At the r2SCAN + T-matrix and Boltzmann transport level, the point defect Ag_{Al} in w-AlN (q = +1, S = 3/2, without phonon–carrier scattering, n_def = 1×10²⁰ cm⁻³) (remark: this method missed its lab check on dopants that give free carriers; the defect's scattering is probably a little low; leaves out scattering by the defect's spin or reorientation) shows an avg. phonon-defect relaxation rate 1/τ_def (f = 2 THz) of 4.1 ns⁻¹, an avg. phonon-defect relaxation rate 1/τ_def (f = 3 THz) of 270 ns⁻¹, an avg. phonon-defect relaxation rate 1/τ_def (f = 4 THz) of 170 ns⁻¹, an avg. phonon-defect relaxation rate 1/τ_def (f = 6 THz) of 62 ns⁻¹, an avg. phonon-defect relaxation rate 1/τ_def (f = 8 THz) of 100 ns⁻¹ and an avg. phonon-defect relaxation rate 1/τ_def (f = 12 THz) of 150 ns⁻¹.

At the PBEsol (partly with r2SCAN force constants) + T-matrix and Boltzmann transport level, the point defect Bᵢ in rhombohedral ZnInGaO₄ (#160) (modeled as ordered, q = +3 defects at 1E20/cm³, no phonon scattering by electrons or holes) (remark: the same calculation in r2SCAN missed its lab check on dopants that give free carriers; the defect's scattering is probably a little low; the real, disordered material conducts heat much less well) shows an avg. phonon-defect relaxation rate 1/τ_def (f = 0.5 THz) of 0.33 ns⁻¹, an avg. phonon-defect relaxation rate 1/τ_def (f = 1 THz) of 8.6 ns⁻¹, an avg. phonon-defect relaxation rate 1/τ_def (f = 1.5 THz) of 100 ns⁻¹, an avg. phonon-defect relaxation rate 1/τ_def (f = 2 THz) of 200 ns⁻¹, an avg. phonon-defect relaxation rate 1/τ_def (f = 3 THz) of 120 ns⁻¹ and an avg. phonon-defect relaxation rate 1/τ_def (f = 4 THz) of 120 ns⁻¹.

According to PBEsol (partly with r2SCAN force constants) + T-matrix and Boltzmann transport, the point defect Cr_{Ga} in zinc-blende GaP (#216) (q = -1, S = 4/2, without phonon–carrier scattering, n_def = 1×10²⁰ cm⁻³) (remark: the same calculation in r2SCAN missed its lab check on dopants that give free carriers; the defect's scattering is probably a little low; leaves out scattering by the defect's spin or reorientation; rough, as its electronic state depends on the k-points; sensitive to a small gap between the defect's levels) has an avg. phonon-defect relaxation rate 1/τ_def (f = 0.5 THz) of 3.6 ns⁻¹, an avg. phonon-defect relaxation rate 1/τ_def (f = 1 THz) of 470 ns⁻¹, an avg. phonon-defect relaxation rate 1/τ_def (f = 1.5 THz) of 110 ns⁻¹, an avg. phonon-defect relaxation rate 1/τ_def (f = 2 THz) of 100 ns⁻¹ and an avg. phonon-defect relaxation rate 1/τ_def (f = 3 THz) of 66 ns⁻¹.

According to HSE06 (partly with r2SCAN force constants) + T-matrix and Boltzmann transport, the point defect Nb_{Ga} in zinc-blende GaAs (#216) (1 × 10²⁰ cm⁻³ defects in the +1 charge state, 1 unpaired electron each, excluding scattering by free carriers) (remark: the same calculation in r2SCAN missed its lab check on dopants that give free carriers; the defect's scattering is probably a little low; leaves out scattering by the defect's spin or reorientation; from a small supercell, whose images affect the defect strongly) has an avg. phonon-defect relaxation rate 1/τ_def (f = 0.5 THz) of 0.056 ns⁻¹, an avg. phonon-defect relaxation rate 1/τ_def (f = 1 THz) of 1.2 ns⁻¹, an avg. phonon-defect relaxation rate 1/τ_def (f = 1.5 THz) of 9.6 ns⁻¹, an avg. phonon-defect relaxation rate 1/τ_def (f = 2 THz) of 80 ns⁻¹, an avg. phonon-defect relaxation rate 1/τ_def (f = 3 THz) of 44 ns⁻¹ and an avg. phonon-defect relaxation rate 1/τ_def (f = 4 THz) of 8.3 ns⁻¹.

According to HSE06 (partly with r2SCAN force constants) + T-matrix and Boltzmann transport, the point defect La_{C} in diamond (C) (1 × 10²⁰ cm⁻³ neutral defects, each with 1 unpaired spin) (remark: the same calculation in r2SCAN missed its lab check; leaves out scattering by the defect's spin or reorientation; rough, as its electronic state depends on the k-points; the force constants are rough) has an avg. phonon-defect relaxation rate 1/τ_def (f = 4 THz) of 140 ns⁻¹, an avg. phonon-defect relaxation rate 1/τ_def (f = 6 THz) of 400 ns⁻¹, an avg. phonon-defect relaxation rate 1/τ_def (f = 8 THz) of 93 ns⁻¹, an avg. phonon-defect relaxation rate 1/τ_def (f = 12 THz) of 79 ns⁻¹, an avg. phonon-defect relaxation rate 1/τ_def (f = 16 THz) of 160 ns⁻¹ and an avg. phonon-defect relaxation rate 1/τ_def (f = 24 THz) of 160 ns⁻¹.

According to HSE06 (partly with r2SCAN force constants) + T-matrix and Boltzmann transport, the point defect Mn_{Zn} in wurtzite ZnO (#186) (q = +1, S = 4/2, without phonon–carrier scattering, n_def = 1×10²⁰ cm⁻³) (remark: the same calculation in r2SCAN missed its lab check on dopants that give free carriers; the defect's scattering is probably a little low; leaves out scattering by the defect's spin or reorientation; from a small supercell, whose images affect the defect strongly) has an avg. phonon-defect relaxation rate 1/τ_def (f = 1.5 THz) of 4.5 ns⁻¹, an avg. phonon-defect relaxation rate 1/τ_def (f = 2 THz) of 15 ns⁻¹, an avg. phonon-defect relaxation rate 1/τ_def (f = 3 THz) of 31 ns⁻¹ and an avg. phonon-defect relaxation rate 1/τ_def (f = 4 THz) of 29 ns⁻¹.